First-principles data

Calculations on CaIn2 (space group P6_3/mmc) (ε_biax = -2.4% in the (0001) plane) with r²SCAN (remark: doubtful) yield an E_strain of 13.53 meV per atom.
Calculations on SnSiO4 (space group Cmmm) (-4.5% biaxial strain in the (100) plane, other dimensions held) with rigid-ion Morse (force field) yield a lowest optical phonon frequency at Γ (imaginary shown as negative) of 157.0 cm^-1.
Calculations on ordered PbS0.5Se0.5 (space group P4/mmm) (-1% axial strain in the [001] direction) with MACE-MPA-0 (machine-learned potential) (remark: without LO-TO splitting) yield a highest-frequency Γ mode without LO–TO splitting of 97 cm^-1.
Calculations on Ta2NiS5 (space group Cmcm) (+0.5% biaxial strain in the (010) plane) with PET-OMAD-S+D3(BJ) (machine-learned potential) yield an atomic volume of 18 A^3/atom.
With PBEsol, we obtain for TiMoN2 (space group P-6m2) an atomic volume of 9 A^3/atom.
With PBE, we obtain for CaAgGe (space group P-62m) (ε_biax = +0.5% in the (0001) plane) an atomic volume of 22 A^3/atom.
With LDA, we obtain for Mg2PtO4 (space group Imma) (-1.5% axial strain in the [001] direction) an orientationally averaged effective hole mass (harmonic average) of 1.540 m₀, an E_strain of 0.809 meV per atom and an axial stress under uniaxial loading (tensile positive) of -1.411 GPa.
With LDA (VWN), we obtain for HfSeS (space group P-3m1) (ε_biax = +3% in the (0001) plane) a theoretical VBM–CBM gap of 0.5 eV.
Calculations on zincblende Si0.5Ge0.5 with PBE yield an arithmetic mean of the Voigt and Reuss shear moduli of 56.21 GPa, a Young's modulus (Voigt–Reuss–Hill average) of 134.4 GPa, a Poisson's ratio (Hill) of 0.196, a hardness (Vickers, empirical estimate) of 8.488 GPa and a longitudinal wave velocity of the polycrystalline aggregate of 6.266 km/s.
Calculations on Sr3PbTi2O9 (space group P4/mmm) with PBE+U yield an atomic volume of 14 A^3/atom.
Calculations on TaVO5 (space group Cmmm) with LDA yield a N(E) within ~0.4 eV of E_F of 0.169 states/eV per atom.
With PBEsol, we obtain for CaLaAlO4 (space group I4mm) (constrained to the SrLaAlO4 lattice) (remark: without LO-TO splitting) a highest-frequency Γ mode without LO–TO splitting of 665 cm^-1.
With PBEsol, we obtain for Ni2MnGa (space group I4/mmm) (+1.5% axial strain in the [100] direction) an atomic volume of 12 A^3/atom.
Calculations on Ba3Pb3Nb4S16 (space group C2/m) with PBE yield an electron effective mass m* of 0.91 m₀.
With PW91, we obtain for Mn2FeNbO6 (space group R3) (remark: not the ground state) a magnetization M of 1.1 μ_B/atom.
Calculations on ScYLu2O6 (space group R32) (at p = 12 GPa) with PBEsol yield a calculated density of 7.847 g/cm^3, an avg. NN distance r_NN of 2.048 Å and a volume change of -7.138 %.
With PET-OMat-S+D3(BJ) (machine-learned potential), we obtain for ordered WS1.25Se0.75 (space group Pm) (ε_biax = +1% in the (001) plane) an atomic volume of 19 A^3/atom.
Calculations on Pb4C3Ge (space group P6_3mc) with LDA yield a N(E) within ~0.4 eV of E_F of 0.182 states/eV per atom.
With PBEsol, we obtain for SrCaAsI (space group Pmm2) (ε_biax = -0.5% in the (001) plane) an electron effective mass m* of 0.27 m₀.
Calculations on thortveitite-type In2Ge2O7 (space group C2/m) (-1% uniaxial strain along [010]) with PBEsol (remark: without LO-TO splitting) yield a highest-frequency Γ mode without LO–TO splitting of 978 cm^-1.
Calculations on CoAuIn2 (space group Cmmm) with PBE (remark: doubtful) yield a magnetization M of 0.2 μ_B/atom.
Calculations on delta-MoN (space group P63mc) with r²SCAN yield a length of lattice vector a of 5.734 Å, a c of 5.642 Å, a calculated density of 9.091 g/cm^3, an avg. NN distance r_NN of 2.142 Å, a shortest Mo nearest-neighbour distance of 2.130 Å and a maximum first-shell bond length around molybdenum of 2.219 Å. When MoN (P63mc) is measured, a = 5.725, c = 5.608 Å (hexagonal, N superlattice). When MoN (hexagonal) is measured, the density is 9.18 g/cm³ (theoretical density).
Calculations on a nanosheet of ordered SnS0.5Se1.5 with LDA (remark: doubtful) yield an IP of 6.1 eV.
With PET-OMat-S (machine-learned potential), we obtain for scandium sesquiselenide (space group Pnma) (ε_biax = -2% in the (100) plane) an E_strain of 6.779 meV per atom and an average in-plane stress (σ_xx + σ_yy)/2 (tensile > 0) of -2.619 GPa.